Task: estimate the HSE06-D3(BJ)//r2SCAN+rVV10 result for the reaction Ru(EtCp)2 → Ru(EtCp)* + EtCp* (Ru(EtCp)2 = bis(ethylcyclopentadienyl)ruthenium) on amorphous HfO2 with 6.7×10¹⁴ OH/cm² (1.19 nm² cell) (remark: r2SCAN+rVV10 missed its lab check on barriers; one patch of a glass that a learned potential made; the saddle may be that of another motion).
Answer: transition-state energy (relative to the separated reactants) 1.68 eV

Q: What does r2SCAN+rVV10 give for the reaction AlCl3 → AlCl2* + Cl* at a full inhibitor layer of (dimethylamino)trimethylsilane (bound by SiMe3(NMe2) → SiC5H14N* + ½ H2; 1.9 per nm²), less one molecule per cell, on bare Ru(0001) slab (1.57 nm² cell) (remark: not checked against measurements; an unconfirmed saddle)?
A: The transition-state energy (relative to the separated reactants) is -2.89 eV, the activation barrier (from the adsorbed state) is 0.06 eV and the shift of the transition-state energy by the inhibitor (inhibited less uninhibited surface, each at its best site) is -0.27 eV.

Q: What does rev-vdW-DF2 on r2SCAN+rVV10 geometries give for the reaction P-O + HF → P-F + H-O of one molecule with one P-O bond in P-doped silica glass (PSG, atomic P/Si = 1/8, Si32P4O74 supercell) (lowest found in a search over such bonds) (remark: barely checked against measurements; the glass is a bond-switching model; probably about 0.2 eV too low, to judge by coupled cluster on molecules; a higher saddle may lie on the way; the H passes by way of another atom)?
A: The transition-state energy (relative to the free gas and the empty glass) is 0.52 eV.

Q: What does PBE0-D3(BJ) on r2SCAN+rVV10 geometries give for the reaction Si-O + H2 → Si-H + H-O of one molecule with one Si-O bond in porous organosilicate glass (SiCOH) with a CH3:Si ratio of 2:3 (Si27C18O45H54 model) (mean over 3 typical bonds) (remark: barely checked against measurements; the glass is a bond-switching model; probably about 0.2 eV too low, to judge by coupled cluster on molecules)?
A: The transition-state energy (relative to the free gas and the empty glass) is 2.68 eV and the activation barrier (from the molecule's lowest state beside the bond) is 2.78 eV.

Q: What does rev-vdW-DF2//r2SCAN+rVV10 give for the reaction Hf(NMe2)4 → C8H23HfN4* + H* (by C-H scission, on the surface's metal atoms; Hf(NMe2)4 = tetrakis(dimethylamido)hafnium) at a full inhibitor layer of butylphosphonic acid (bound by BuPO3H2 → PC4H10O3* + ½ H2; 5.6 per nm²), less one molecule per cell, on bare TiN(100) surface (1.78 nm² cell) (remark: not checked against measurements; from a constrained structure, not a true saddle)?
A: The transition-state energy (relative to the separated reactants) is 3.52 eV, the activation barrier (from the adsorbed state) is 4.03 eV and the shift of the transition-state energy by the inhibitor (inhibited less uninhibited surface, each at its best site) is 5.02 eV.

Q: What does r2SCAN+rVV10 give for the reaction Si-O + HBr → Si-Br + H-O of one molecule with one Si-O bond in amorphous-phase SiO2 (at one 1.64 Å bond picked for a low transition state, with the attacked Si bonded to 4 O, and the leaving O to 2 Si at an angle of 128° to the bond) (remark: barely checked against measurements; a learned potential made the glass; probably about 0.2 eV too low, to judge by coupled cluster on molecules)?
A: The transition-state energy (relative to the free gas and the empty glass) is 0.57 eV and the activation barrier (from the molecule's lowest state beside the bond) is 0.90 eV.

Q: What does ωB97M-V//r2SCAN+rVV10 give for the reaction [C4H12NSi]* + Mo(MeCp)(CO)2(NO) → [C4H12NSi]Mo(MeCp)(CO)(NO)* + CO (Mo(MeCp)(CO)2(NO) = dicarbonyl(methylcyclopentadienyl)(nitrosyl)molybdenum) at a full inhibitor layer of bis(dimethylamino)dimethylsilane (bound by SiMe2(NMe2)2 + H* → SiC4H12N* + C2H7N; 1.8 per nm²), less one molecule per cell, on amorphous Al2O3 with 7.2 OH per nm² (1.11 nm² cell) (remark: not checked against measurements; an unconfirmed saddle; one patch of a glass that a learned potential made; the slab has a lower form)?
A: The transition-state energy (relative to the separated reactants) is 0.91 eV and the activation barrier (from the adsorbed state) is 2.16 eV.

Task: estimate the optB88-vdW//r2SCAN+rVV10 result for the reaction HfCp(NMe2)3 → Hf(C5H5)(NMe2)2* + NMe2* (HfCp(NMe2)3 = (cyclopentadienyl)tris(dimethylamido)hafnium) at a full inhibitor layer of 3-hexyne (bound by hexyne → C6H9* + ½ H2; 2.7 per nm²) on bare Cu(111) slab (1.48 nm² cell) (remark: not checked against measurements; from a constrained structure, not a true saddle).
Answer: transition-state energy (relative to the separated reactants) 1.80 eV, activation barrier (from the adsorbed state) 2.88 eV and shift of the transition-state energy by the inhibitor (inhibited less uninhibited surface, each at its best site) 2.20 eV

Task: estimate the optB88-vdW//r2SCAN+rVV10 result for the reaction [C2H3O2]* + MoCp2H2 → H* + [C2H3O2]MoH(C5H5)2* (MoCp2H2 = bis(cyclopentadienyl)dihydridomolybdenum) at a full inhibitor layer of acetic acid (bound by AcOH → C2H3O2* + ½ H2; 7.4 per nm²) on bare W(110) slab (1.48 nm² cell) (remark: not checked against measurements; from a constrained structure, not a true saddle).
Answer: transition-state energy (relative to the separated reactants) 8.49 eV and activation barrier (from the adsorbed state) 9.09 eV

Task: estimate the rev-vdW-DF2//r2SCAN+rVV10 result for the reaction O-H* + Ru(EtCp)2 → O-Ru(EtCp)* + EtCpH (Ru(EtCp)2 = bis(ethylcyclopentadienyl)ruthenium) at a full inhibitor layer of (dimethylamino)trimethylsilane (bound by SiMe3(NMe2) + H* → SiC3H9* + C2H7N; 3.0 per nm²), less one molecule per cell, on hydroxylated monoclinic ZrO2(-111), with 4.5 bridging OH per nm² (1.33 nm² cell) (remark: not checked against measurements).
Answer: transition-state energy (relative to the separated reactants) 2.24 eV, activation barrier (from the adsorbed state) 3.04 eV, shift of the transition-state energy by the inhibitor (inhibited less uninhibited surface, each at its best site) 1.36 eV, reaction energy (from the separated reactants to the adsorbed products) 1.53 eV and reaction energy (from the separated reactants to the separated products) 1.14 eV

Task: estimate the optB88-vdW//r2SCAN+rVV10 result for the reaction N-H* + Hf(MeCp)2Me(OMe) → N-Hf(MeCp)2(OMe)* + CH4 (Hf(MeCp)2Me(OMe) = methoxo(methyl)bis(methylcyclopentadienyl)hafnium) at a full inhibitor layer of acetic acid (bound by AcOH + NH2* → C2H3O2* + NH3; 4.3 per nm²), less one molecule per cell, on amorphous Si3N4 with surface densities of 4.3 NH2 and 4.3 NH per nm² (1.16 nm² cell) (remark: not checked against measurements; a spectator ligand has slipped on or left its metal; its edge-sharing tetrahedra may be unusually reactive; one patch of a glass that a learned potential made; the slab has a lower form).
Answer: transition-state energy (relative to the separated reactants) 0.82 eV, activation barrier (from the adsorbed state) 2.16 eV, shift of the transition-state energy by the inhibitor (inhibited less uninhibited surface, each at its best site) 0.98 eV, reaction energy (from the separated reactants to the adsorbed products) -1.31 eV and reaction energy (from the separated reactants to the separated products) -1.25 eV

Task: estimate the r2SCAN+rVV10 result for the reaction SiH2(NEt2)2 → C8H21N2Si* + H* (by C-H scission; SiH2(NEt2)2 = bis(diethylamino)silane) on bare Mo(110) slab (1.12 nm² cell) (remark: this method missed its lab check on barriers).
Answer: transition-state energy (relative to the separated reactants) -2.95 eV

Task: estimate the optB88-vdW//r2SCAN+rVV10 result for the reaction O-H* + Ru(tmm)(CO)3 → O-Ru(CO)3(tmm·H)* (Ru(tmm)(CO)3 = tricarbonyl(trimethylenemethane)ruthenium) at a full inhibitor layer of bis(dimethylamino)dimethylsilane (bound by SiMe2(NMe2)2 + H* → SiC4H12N* + C2H7N; 3.1 per nm²) on amorphous Ta2O5 with 4.7×10¹⁴ OH/cm² (1.27 nm² cell) (remark: not checked against measurements; from a constrained structure, not a true saddle; one patch of a glass that a learned potential made; the slab has a lower form; the true top may be higher).
Answer: transition-state energy (relative to the separated reactants) 2.03 eV, activation barrier (from the adsorbed state) 2.61 eV and shift of the transition-state energy by the inhibitor (inhibited less uninhibited surface, each at its best site) 1.97 eV

Q: What does PBE0-D3(BJ) on r2SCAN+rVV10 geometries give for the reaction Si-O + H2O → Si-OH + H-O of one molecule with one Si-O bond in fluorosilicate glass (SiOF) with 7 atomic percent fluorine (model composition Si36F8O68) (at one 1.63 Å bond picked as typical, with the attacked Si bonded to 4 O, and the leaving O to 2 Si at an angle of 130° to the bond) (remark: barely checked against measurements; the glass is a bond-switching model; probably about 0.2 eV too low, to judge by coupled cluster on molecules)?
A: The transition-state energy (relative to the free gas and the empty glass) is 1.47 eV and the activation barrier (from the molecule's lowest state beside the bond) is 1.10 eV.

Task: estimate the HSE06-D3(BJ)//r2SCAN+rVV10 result for the reaction MoCl5 → MoCl4* + Cl* at a full inhibitor layer of butanethiol (bound by BuSH + OH* → C4H9S* + H2O; 4.1 per nm²), less one molecule per cell, on a-WO3 with 4.1 OH/nm² (W native oxide model) (1.46 nm² cell) (remark: not checked against measurements; from a constrained structure, not a true saddle; one patch of a glass that a learned potential made).
Answer: transition-state energy (relative to the separated reactants) -0.12 eV, activation barrier (from the adsorbed state) 1.41 eV and shift of the transition-state energy by the inhibitor (inhibited less uninhibited surface, each at its best site) 0.82 eV

Task: estimate the r2SCAN on r2SCAN+rVV10 geometries result for the reaction Si-O + HCl → Si-Cl + H-O of one molecule with one Si-O bond in Si32C16O48H32 supercell representing OSG (SiCOH) with one CH2 bridge per three oxygen bridges (at one 1.63 Å bond picked for a low transition state, with the attacked Si bonded to 2 O and 2 C, and the leaving O to 2 Si at an angle of 134° to the bond) (remark: barely checked against measurements; the glass is a bond-switching model; probably about 0.2 eV too low, to judge by coupled cluster on molecules; the attacked bond doesn't fully break).
Answer: transition-state energy (relative to the free gas and the empty glass) 1.12 eV and activation barrier (from the molecule's lowest state beside the bond) 1.34 eV